Simulation summary

* TiN [Fm3̄m], open ledge along [112̄] on the (111) surface terminated by the N layer, unreconstructed, one layer high, from the vicinal (7 11 9) surface with terraces 13.4 Å wide, second lowest-energy edge termination in PBEsol at midway chemical potentials, whose least coordinated atom is N with 2 neighbours, stoichiometric: DFT-PBEsol (remark: may include a rearrangement that the flat terrace's cell can't make) decrease in step formation energy per step period upon structural relaxation -824 meV